Computed values

* Pb2Ti4O9F2 (space group C2/m), +1% biaxial strain in the (010) plane: optB88-vdW electron effective mass 1.62 mₑ
* tetragonal Al4 S2 Si1 Sn1 (space group I$\bar{4}$): DFT (r2SCAN) electron effective mass 0.35 mₑ
* n = 2 Ruddlesden–Popper Sr$_{3}$Ti$_{2}$O$_{7}$, -1.5% biaxial strain in the (110) plane: DFT (r2SCAN) electron effective mass 0.63 mₑ
* hexagonal Ag1 F2 H1 (space group P6$_{3}$/mmc), +1.6% biaxial strain in the (0001) plane: DFT (PBEsol) electron effective mass 0.55 mₑ
* rhombohedral In4 Mg1 S1 Sb4 (space group R3m): DFT (r2SCAN) (remark: doubtful: the gap is so narrow that the bands may be inverted) electron effective mass 0.03 mₑ
* orthorhombic Al1 As2 In4 Sb3 (space group Imm2): LAK electron effective mass 0.04 mₑ
* rhombohedral Hg1 O8 S2 Sr1 (space group R$\bar{3}$): PBEsol+D3(BJ) electron effective mass 0.86 mₑ
* orthorhombic Mo1 O8 V2 (space group Cmm2), +1.5% uniaxial strain along [100], other dimensions held: PBEsol+U electron effective mass 0.93 mₑ
* PbCd2SeTe2 (space group Cm): DFT (r2SCAN) electron effective mass 0.36 mₑ
* S4 Se2 Sn3, 2D form, +3% biaxial strain in its plane: PBEsol+D3 (remark: doubtful) electron effective mass 0.38 mₑ
* α-GeSe: r2SCAN+rVV10 electron effective mass 0.25 mₑ
* monoclinic C$_{4}$H$_{8}$N$_{2}$S$_{2}$ (space group C2/c), at 6 GPa: rVV10 electron effective mass 1.79 mₑ